- AbbA CbbC In₂SSe homobilayer of GaSe-type layers, sequence S-In-In-Se / Se-In-In-S from the bottom up, sites lettered from the bottom, anions in capitals: LDA (remark: not checked against measurements) energy referenced to the AbbA BaaB stacking configuration -0.74 meV per unit cell, interlayer spacing d (between the facing atomic planes) 2.855 Å, interlayer shear frequency ωS in the rigid-layer model 15.4 1/cm, ω_LBM (rigid layers) 24.5 1/cm